When the etch step (*N)2(*NH)SiBr + HF(g) + H2O(g) → (*N)2(*NH)SiF + HBr(g) + H2O(g) (HF replacing Br, with H2O as the proton's relay) on β-phase Si3N4 (0001) surface functionalized with NH2 at 6.0 groups/nm² and NH at 6.0 groups/nm² (simulation box with 1.50 nm² in-plane area) is calculated with HSE06-D3(BJ)//r2SCAN+rVV10 with a CCSD(T) cluster correction (remark: r2SCAN+rVV10 missed its lab check on barriers; a higher saddle may lie on the way; a proton is already shared or passed in the adsorbed state; the saddle covers only part of the step), the activation barrier (from the adsorbed state) is 1.92 eV. When the reaction O-H* + B(OMe)3 → O-B(OMe)2* + MeOH (first ligand exchange) on (101) face of α-cristobalite (SiO2) bearing 4.9 single silanols (≡Si–OH) per square nanometre (simulation box cross-sectional area: 1.63 nm2) is calculated with HSE06-D3(BJ)//r2SCAN+rVV10 (remark: r2SCAN+rVV10 missed its lab check on barriers), the activation barrier (from the adsorbed state) is 1.19 eV, the transition-state energy (relative to the separated reactants) is 0.25 eV, the reverse barrier (from the adsorbed products) is 0.99 eV and the overall barrier (largest rise from any state to a later one, desorption included) is 1.19 eV. When the reaction Si-H* + Zr(NMe2)4 → Si-NMe2* + ZrH(NMe2)3 (ligand's swap with surface hydrogen) on hydrogen-passivated Si(100)-2×1 surface with one H bonded to each dimer Si atom (simulation box cross-sectional area: 1.18 nm2) is calculated with RPBE//r2SCAN+rVV10 (remark: not checked against measurements), the activation barrier (largest rise from a minimum to a saddle) is 1.35 eV, the transition-state energy (relative to the separated reactants) is 1.83 eV, the reverse barrier (largest rise from a minimum to a saddle) is 0.22 eV and the overall barrier (largest rise from any state to a later one, desorption included) is 1.83 eV. We ran HSE06-D3(BJ)//r2SCAN+rVV10 on the reaction GeH3* + H* → GeH2* + H2(g) (elimination from an adsorbed fragment; the group's H leaves with the other site's H) at two bonded surface atoms (Ge-GeH3 and Ge-H) on hydrogen-passivated germanium (110) surface outside the reaction site (slab model with a 1.36 nm² lateral cell) (remark: not checked against measurements) and found that its activation barrier is 1.94 eV.